Simulation summary

| crystal | case | theory | remark | result |
|---|---|---|---|---|
| two-quintuple-layer α-In2Se3 slab with stacking sequence AbBcA-BaCcB and both tetrahedral sides turned away from the van der Waals gap | out-of-plane pressure of 4 GPa, stacking labeled bottom to top, anions in uppercase | DFT (LDA) | not checked against measurements; a layer's own planes slip at some shifts, so it may keep its form only by symmetry | interlayer spacing between the facing atomic planes 2.410 Å; electrostatic potential step (vacuum above minus below) 72.9 mV; interlayer shear mode of rigid layers 22.7 cm-1; interlayer breathing mode of rigid layers 40.1 cm-1; mean electrostatic potential at the upper layer's atoms minus the lower's 73.2 mV |
| AbbA BaC-stacked antiparallel heterobilayer of SnS2 on GaS | stacking listed bottom to top, anions in uppercase, layers strained to a common in-plane lattice constant | rev-vdW-DF2 | not checked against measurements; sensitive to the choice of valence shells | interlayer spacing between the facing atomic planes 3.072 Å |
| two-layer ZrSe2 with antiparallel alignment and atomic planes ordered AbC AcB from bottom to top | out-of-plane pressure of 2 GPa, stacking labeled bottom to top, anions in uppercase | optB86b-vdW | not checked against measurements; sensitive to the choice of valence shells | interlayer spacing between the facing atomic planes 2.848 Å |
| two-layer PtS2 with antiparallel alignment and atomic planes ordered AbC AcB from bottom to top | anion sites in capitals, lowest plane first, at a biaxial strain of -2% | DFT (LDA) | not checked against measurements | interlayer spacing between the facing atomic planes 2.691 Å; electrostatic potential step (vacuum above minus below) 137.6 mV; interlayer shear mode of rigid layers 22.3 cm-1; interlayer breathing mode of rigid layers 31.4 cm-1; mean electrostatic potential at the upper layer's atoms minus the lower's 127.8 mV |
| bilayer of α-In2Se3-type Ga2S3 (fourfold side down) on α-In2Se3-type Ga2S3 (fourfold side up) in AcBbA BaAcB stacking | site order: bottom to top, uppercase = anion | r²SCAN+rVV10 | not checked against measurements | interlayer spacing between the facing atomic planes 3.210 Å; interlayer shear mode of rigid layers 15.2 cm-1; interlayer breathing mode of rigid layers 29.2 cm-1 |
| a parallel bilayer of InSe in AbbA BccB stacking | at -1% biaxial strain, sites lettered from the bottom, anions in capitals | optB86b-vdW | not checked against measurements; sensitive to the choice of valence shells | interlayer spacing between the facing atomic planes 3.031 Å |
| antiparallel bilayer of WSi2N4 on MoSi2N4 in AbBcBbA BaAcAaB stacking | stacking listed bottom to top, anions in uppercase, layers strained to a common in-plane lattice constant | rev-vdW-DF2 | not checked against measurements; sensitive to the choice of valence shells | interlayer spacing between the facing atomic planes 2.893 Å |
| parallel heterobilayer of PtS2 on GaS with AbbA BcA stacking | stacking listed bottom to top, anions in uppercase, layers strained to a common in-plane lattice constant | DFT (LDA) | not checked against measurements | interlayer spacing between the facing atomic planes 2.816 Å; electrostatic potential step (vacuum above minus below) -285.1 mV; interlayer shear mode of rigid layers 21.0 cm-1; interlayer breathing mode of rigid layers 30.3 cm-1 |
| a bilayer of H-MoSTe (S-Mo-Te from the bottom) on MoSe2 in AbA BcB stacking | sites lettered from the bottom, anions in capitals, strained to a common lattice | r²SCAN+rVV10 | not checked against measurements | interlayer spacing between the facing atomic planes 3.093 Å; electrostatic potential step (vacuum above minus below) 1370.6 mV; interlayer shear mode of rigid layers 18.2 cm-1; interlayer breathing mode of rigid layers 29.9 cm-1; electron transfer from the lower layer to the upper 5.33 ×10¹² cm⁻² |
| parallel bilayer of CdI2-type PbCl2 on InSe in AbbA BcA stacking | stacking listed bottom to top, anions in uppercase, layers strained to a common in-plane lattice constant | optB86b-vdW | not checked against measurements; sensitive to the choice of valence shells | interlayer spacing between the facing atomic planes 2.975 Å |
| AbA BaB configuration of single-layer MoSSe atop single-layer WSe2 with the Se face of the Se-Mo-S sandwich in contact | stacking listed bottom to top, anions in uppercase, layers strained to a common in-plane lattice constant | rev-vdW-DF2 | not checked against measurements; sensitive to the choice of valence shells | interlayer spacing between the facing atomic planes 3.181 Å |
| parallel bilayer of GaSe-type AlS on H-MoTe2 in AbA BccB stacking | stacking listed bottom to top, anions in uppercase, layers strained to a common in-plane lattice constant | DFT (LDA) | not checked against measurements | interlayer spacing between the facing atomic planes 3.218 Å; electrostatic potential step (vacuum above minus below) 55.4 mV; interlayer shear mode of rigid layers 20.5 cm-1; interlayer breathing mode of rigid layers 33.1 cm-1 |
| a parallel bilayer of PtSe2 in AbC AbC stacking | sites lettered from the bottom, anions in capitals | optB86b-vdW | not checked against measurements; sensitive to the choice of valence shells | interlayer spacing between the facing atomic planes 2.580 Å |
| two-layer SnS2 with antiparallel alignment and atomic planes ordered AbC AcB from bottom to top | out-of-plane pressure of 4 GPa, stacking labeled bottom to top, anions in uppercase | rev-vdW-DF2 | not checked against measurements; sensitive to the choice of valence shells | interlayer spacing between the facing atomic planes 2.502 Å |
| rhombohedral-stacked MoSe2 bilayer in the AbA BcB configuration | anion sites in capitals, lowest plane first, at a biaxial strain of -1% | rev-vdW-DF2 | not checked against measurements; sensitive to the choice of valence shells | interlayer spacing between the facing atomic planes 3.175 Å |
| bilayer van der Waals heterostructure of SnS2 on H-MoTe2 in the antiparallel AbA BaC configuration | stacking listed bottom to top, anions in uppercase, layers strained to a common in-plane lattice constant | rev-vdW-DF2 | not checked against measurements; rough, as the gap is nearly or fully closed; sensitive to the choice of valence shells | interlayer spacing between the facing atomic planes 3.122 Å |